DFT results

crystal & space group & system & functional & remark & result \\
\hline
the reaction HCOO* → CO2* + H* on Ir(100) & - & - & harmonic transition-state theory on optB88-vdW//rev-vdW-DF2 & the same calculation in rev-vdW-DF2 missed its lab check on barriers & log10 of the forward rate constant in s⁻¹ (200 °C) 3.6; log10 of the forward rate constant in s⁻¹ (300 °C) 5.1; log10 of the forward rate constant in s⁻¹ (400 °C) 6.2; log10 of the backward rate constant in s⁻¹ (300 °C, per site at unit coverages) 5.9 \\
amorphous phase of GeSe & - & reaction Ge-Ge + H2O → Ge-OH + H-Ge of one molecule with one Ge-Ge bond, at one 2.5 Å bond picked as typical, with the attacked Ge bonded to 2 Se and 2 Ge, and the leaving Ge to 2 Se and 2 Ge at angles of 92°, 99° and 144° to the bond & rev-vdW-DF2 on r²SCAN+rVV10 geometries & barely checked against measurements; a learned potential made the glass; probably about 0.2 eV too low, to judge by coupled cluster on molecules & transition-state energy (relative to the free gas and the empty glass) 1.64 eV; activation barrier (from the molecule's lowest state beside the bond) 2.16 eV \\
polar orthorhombic Pca21 phase of Hf0.5Zr0.5O2 codoped with nitrogen on 1.56% and fluorine on 1.56% of the anion sites & - & stress-free, one quasi-random Hf16Zr16O62NF cell, uniform polarization reversal with oxygen crossing the cation planes, through Pbcm & DFT (r2SCAN) & the same calculation in r2SCAN+rVV10 missed its lab check; real films switch at far lower fields & intrinsic coercive field from the path's steepest slope (forward) 17.1 MV/cm; intrinsic coercive field from the path's steepest slope (backward) 17.1 MV/cm \\
diamond cubic Si & Fd-3m & B on Si's site next to interstitial Si, net spin 1 μB at charge 0 and 0 μB at charge -1 & hybrid DFT (HSE06) & one charge is never the lowest (negative U); such barriers missed their lab check, and real ones can be far lower & Marcus capture barrier (electron capture at charge 0) 0.01 eV; Marcus capture barrier (hole capture at charge -1) 0.30 eV \\